First-principles data

formula, space group, system, functional, result
Zn2SiGeP2Sb2, P1, 2 + 2 superlattice, HSE06, calculated band gap E_g 1.37 eV
cubic Pt-Au compound Pt3Au, Pm-3m, -, RPA@r2SCAN, formation energy from the elements 0.04 eV/atom